DFT results

| compound | symmetry | case | functional | remark | result |
|---|---|---|---|---|---|
| Ba3Si2As4 | C2/c | Sb substituting for As (next to 2 Si), 1 in 16 | HISS | - | calculated largest Eg near the Fermi energy 1.515 eV; calculated gap between the highest occupied and lowest unoccupied levels 1.515 eV |
| MgAl2B6 | P6/mmm | (10-10) surface, 9.1 Å film | DFT-PBEsol | - | density of states within about 0.2 eV of the Fermi energy 0.208 states/eV per atom |
| IrIn2 intermetallic | No. 225 | (110) face, 11.2 Å slab | DFT-HSE06 | - | electron work function 4.31 eV |
| indium aluminum fluoride (In2AlF6) | No. 12 | - | DFT (LDA) | - | calculated Eg 0.00 eV |
| VSn2 intermetallic | No. 181 | (0001) face, 12.1 Å slab | DFT (LDA) | - | magnetic moment per atom 0.26 μB/atom |
| GeSi5 | No. 31 | (010) face, 11.6 Å slab, dangling bonds saturated with H | DFT-PBEsol | - | surface formation energy with respect to the bulk and H2 molecules 0.248 J/m² |
| Al5As3Sb2 | No. 160 | - | PET-MAD-S 1.6 (machine-learned potential) | - | V/N 25.5 A^3/atom |
| Pt4S3Te5 | P3m1 | neutral S vacancy (site 1 of 3), 36-atom cell | optB88-vdW | - | density of states within about 0.4 eV of the Fermi energy 0.388 states/eV per atom |
| W5Ir4Ni intermetallic | No. 123 | (110) face, 3.9 Å slab | DFT-HSE06 | doubtful: it includes the strain energy of another functional's geometry | γ_surf 3.40 J/m² |
| Sn2BO3Cl | P321 | - | DFT-HSE06 | doubtful | electron effective mass m* 1.03 m0 |
| Cd3Hg2Se4Te | No. 1 | Ag(Hg) defect (next to 2 Se and 2 Te), sublattice concentration 1/6 | DFT-PBEsol | - | ΔE_sub 0.71 eV |
| RbSbS2 | P-1 | - | r2SCAN-L | doubtful: it includes the strain energy of another functional's geometry | ΔHf -0.85 eV/atom |
| BaCuSbSe3 | No. 11 | (010) face, 8.2 Å slab | DFT-PBEsol | - | ionization potential 4.29 eV |
| FeCoAl2 intermetallic | No. 123 | - | PBEsol+DMFT | - | largest local d moment surviving at long times in the paramagnet 0.459 μB; max. instantaneous d moment 1.661 μB |
| HfTeSe4 | C2/m | sheet, 1 layer | TASK | - | mh* (harmonic average over directions) 0.323 m0 |
| Hf3Zr2Ge3 | P63/mcm | In substituting for Ge, 1 in 12 | DFT-HSE06 | - | density of states within about 0.4 eV of the Fermi energy 0.377 states/eV per atom |
| La3CSb | P63/mmc | (10-10) surface, 6.0 Å film | DFT-PBEsol | - | electron work function 2.92 eV |
| MgZnGa2Al2O8 | No. 44 | - | vdW-DF-cx | - | V/N 10.2 A^3/atom |
| La4CuZn intermetallic | No. 123 | Cd(Cu) defect, sublattice concentration 1/4 | DFT-PBEsol | - | density of states within about 0.4 eV of the Fermi energy 1.183 states/eV per atom |
| Cd3Hg3Zn2Se8 | Cmm2 | neutral Se vacancy (next to 3 Hg and 1 Zn), 32-atom cell | HISS+SOC | - | calculated largest Eg near the Fermi energy 1.452 eV; calculated gap between the highest occupied and lowest unoccupied levels 1.452 eV |
| Fe12SiGe3 | No. 221 | - | DFT-PBEsol | - | density 8.621 g cm⁻³; average distance from each atom to its closest neighbor 2.415 Å; a 5.609 Å; average distance from Ge to its 8 nearest neighbors 2.438 Å; average distance from Si to its 8 nearest neighbors 2.400 Å |
| rubidium magnesium gold telluride (RbMgAuTe2) | No. 12 | neutral Rb(Au) defect, 30-atom cell, μi = μi(pure element) | DFT (LDA) | doubtful: it includes the strain energy of another functional's geometry | defect formation energy -2.34 eV |
| La3Pt2AuIn3 intermetallic | No. 189 | - | DFT-HSE06 | - | density of states within about 0.4 eV of the Fermi energy 0.514 states/eV per atom |
| SiBi3S6 | No. 36 | Ga(Si) defect, sublattice concentration 1/4 | DFT-PBEsol | - | density of states within about 0.4 eV of the Fermi energy 0.312 states/eV per atom |